Simulation summary

Si(111) with mixed H/P/SH termination (1/3 ML each) under +0.5% strain | PBEsol | grafting energy E_graft -0.137 eV per site
strained Si(111) (−1%) functionalized with ⅔ monolayer of H and ⅓ monolayer of Cl | PBEsol | grafting energy E_graft -0.226 eV per site
strained Ge(111) (+1%) functionalized with ⅔ monolayer of Cl and ⅓ monolayer of H | PBEsol | grafting energy E_graft -0.336 eV per site
(111) face of diamond strained by +1.5% with two-thirds of its sites occupied by nitrogen and one-third by chlorine | PBEsol | grafting energy E_graft 1.04 eV per site
⅔ F + ⅓ Cl on the Si face of 3C-SiC(111) | PBEsol | grafting energy E_graft -0.951 eV per site
carbon face of cubic SiC(111) functionalized with an equimolar monolayer of CH3, hydrogen and nitrogen | VASP (PBE) | grafting energy E_graft -0.127 eV per site | ionisation energy 4.54 eV | EA 3.19 eV
−1% strained diamond (111) with a mixed 2:1 H/OH termination | Our DFT code (LDA) | grafting energy E_graft 0.261 eV per site | ionisation energy 4.04 eV
C-terminated 3C-SiC(111) surface with 2/3 ML H and 1/3 ML CF3 at a strain of +0.8% | PBEsol | grafting energy E_graft 0.212 eV per site
⅓ CN + ⅓ F + ⅓ P on the C face of 3C-SiC(111) at +2% strain | VASP (PBE) | grafting energy E_graft 0.520 eV per site | ionisation energy 9.02 eV | EA 7.79 eV
(⅓ ML CCH + ⅓ ML CN + ⅓ ML H)/3C-SiC(111) (C face, strain = +0.8%) | PBEsol | grafting energy E_graft 0.233 eV per site
NC/N-functionalized Ge(111) (NC:N = 2:1, ε = +0.5%) | PBEsol | grafting energy E_graft 1.11 eV per site
Cl/NC-modified Si(111) (θ_Cl = 2/3, θ_NC = 1/3) | PBEsol | grafting energy E_graft -0.508 eV per site